First-principles data

Crystal, System, Functional, Remark, Result
a-SiO2 with a surface fluorine concentration of 4.1 at./nm², "etch step (*O)2SiF2 + COF2(g) → (*O)SiF3 + *OCOF (COF2 breaking the Si-O back bond), Si center, neighbors before reaction F (1.56 Å), F (1.58 Å), O (1.60 Å) and O (1.61 Å), scission of the 1.61 Å bond, 1.45 nm² cell", transition-state theory on rev-vdW-DF2//r2SCAN+rVV10, "r2SCAN+rVV10 missed its lab check on barriers; one patch of a glass that a learned potential made; one site of one small amorphous model; the surface is metastable, as it has a lower form", log10(r/s⁻¹) for barrier crossing per vacant site from the gas at 1 Torr and 25 °C -23.0; log10(r/s⁻¹) for barrier crossing per vacant site from the gas at 1 Torr and 250 °C -12.8; log10(r/s⁻¹) for barrier crossing per vacant site from the gas at 1 Torr and 600 °C -7.2; log₁₀ of the surface reaction rate constant k (s⁻¹) from the adsorbed state at 25 °C -16.9; log₁₀ of the surface reaction rate constant k (s⁻¹) from the adsorbed state at 250 °C -5.1; log₁₀ of the surface reaction rate constant k (s⁻¹) from the adsorbed state at 600 °C 1.3
"clean Ge(001)-2x1, Si top layer", "reaction SiH2Cl2(g) → SiHCl2* + H* (dissociative adsorption) at the two atoms of one dimer (bare Si and bare Si), 2.56 nm² surface cell", transition-state theory on rev-vdW-DF2//r2SCAN+rVV10, r2SCAN+rVV10 missed its lab check on barriers, "log10(rate/s⁻¹) per free site from the gas at 1 Torr, 300 °C 1.8; log10(rate/s⁻¹) per free site from the gas at 1 Torr, 400 °C 1.7; log10(rate/s⁻¹) per free site from the gas at 1 Torr, 500 °C 1.7; log10 k (s⁻¹) for barrier crossing from the adsorbed state, 300 °C 10.3; log10 k (s⁻¹) for barrier crossing from the adsorbed state, 400 °C 10.6; log10 k (s⁻¹) for barrier crossing from the adsorbed state, 500 °C 10.8"
clean Si(111)-2×2 with adatoms, "reaction SiH2Cl2(g) → SiHCl2* + H* (dissociative adsorption; SiHCl2 goes to the Si adatom and H to the Si rest atom) at an adatom and the nearest rest atom (bare Si and bare Si), 1.54 nm² cell", transition-state theory on HSE06-D3(BJ)//r2SCAN+rVV10, r2SCAN+rVV10 missed its lab check on barriers, "log10(rate/s⁻¹) per free site from the gas at 1 Torr, 400 °C 1.0; log10(rate/s⁻¹) per free site from the gas at 1 Torr, 600 °C 1.3; log10(rate/s⁻¹) per free site from the gas at 1 Torr, 800 °C 1.5; log10(rate/s⁻¹) per free site from the gas at 1 Torr, 1000 °C 1.7; log10 k (s⁻¹) for barrier crossing from the adsorbed state, 400 °C 8.0; log10 k (s⁻¹) for barrier crossing from the adsorbed state, 600 °C 8.9"
"H-Ge(100) surface (2×1, 1 H on each dimer atom)", "etch step (*Ge)2(*GeH)GeH + HCl(g) → (*Ge)(*GeH)GeHCl + *GeH (HCl breaking the Ge-Ge back bond), 1.28 nm² surface cell", transition-state theory on RPBE//r2SCAN+rVV10, r2SCAN+rVV10 missed its lab check on barriers; a lower path may exist, log10(r/s⁻¹) for barrier crossing per vacant site from the gas at 1 Torr and 25 °C -26.0; log10(r/s⁻¹) for barrier crossing per vacant site from the gas at 1 Torr and 250 °C -13.5; log10(r/s⁻¹) for barrier crossing per vacant site from the gas at 1 Torr and 600 °C -6.7